First-principles data

TlMoS2 (space group P63/mmc); r²SCAN+rVV10; modulus of elasticity in shear 20 GPa; Young's modulus E 54 GPa
LuBi3O6 (space group P-1, triclinic); r²SCAN+U; modulus of elasticity in shear 21 GPa; Young's modulus E 53 GPa
CsRh3PtGe3 (space group Cmmm, orthorhombic); r²SCAN; modulus of elasticity in shear 33 GPa; Young's modulus E 83 GPa
VOsIrZn (space group F-43m, cubic); r²SCAN; modulus of elasticity in shear 133 GPa; Young's modulus E 344 GPa
AgSn4Se5 (space group I4/m); r²SCAN+rVV10; modulus of elasticity in shear 22 GPa; Young's modulus E 60 GPa
Ba9Sc2Hf6O23F2 (space group I-4m2, tetragonal); r²SCAN; modulus of elasticity in shear 89 GPa; Young's modulus E 223 GPa
CsHf4Ta2N9 (space group P-1); r²SCAN; modulus of elasticity in shear 36 GPa; Young's modulus E 95 GPa
Nd2CuGa3 (space group Imm2, orthorhombic); GGA-PBEsol; modulus of elasticity in shear 37 GPa; Young's modulus E 97 GPa
TaTeSe (space group P-3m1, trigonal); GGA-PBEsol; modulus of elasticity in shear 21 GPa; Young's modulus E 51 GPa
Sc2SbSe (space group Fd-3m, cubic); r²SCAN; modulus of elasticity in shear 48 GPa; Young's modulus E 120 GPa
Zr3GeO8 (space group I-42m); GGA-PBEsol; modulus of elasticity in shear 66 GPa; Young's modulus E 180 GPa
Dy3(SeO3)4F (space group P63mc, hexagonal); r²SCAN; modulus of elasticity in shear 34 GPa; Young's modulus E 85 GPa